Simulation summary

We ran r²SCAN on the (010) surface of Hf2ZrGaN [Cmcm] and found that its specific surface energy is 2.22 J/m².
We ran r²SCAN on Ba3Pt4Bi4 [C2/m] and found that its total magnetic moment per atom is 0.00 μ_B/atom.
When L12 Fe₃Ga is calculated with r²SCAN, the elastic shear modulus is 60 GPa and the Young's modulus of elasticity is 161 GPa.
We ran r²SCAN+rVV10 on a (112̄)-oriented Cu₂ZnGeTe₃S surface [Cm, no. 8] and found that its specific surface energy is 0.58 J/m².
When ferroelectric LiTaO3 [R3c] is calculated with r²SCAN, the particle elongation (Gibbs–Wulff construction) is 1.03.
We ran HSE06 on MnGe₅₃ [F4̄3m, no. 216] and found that its calculated VBM–CBM gap is 0.00 eV.
When HoFeCo [Imma] is calculated with r²SCAN, the density is 9.87 g/cm^3, the energy above the convex hull of competing phases is 12 meV atom⁻¹ and the electronic DOS g(EF) is 0.50 per eV per atom.
When Ta₂SbO₆F [Imma, no. 74] is calculated with r²SCAN+rVV10, the density is 7.08 g/cm^3, the energy above the convex hull of competing phases is 165 meV atom⁻¹ and the cohesion energy is 6.34 eV/atom.